Simulation summary

Within DFT-HSE06, CdB2O4 (space group P21/c) is found to have a computed energy band gap of 5.1 eV.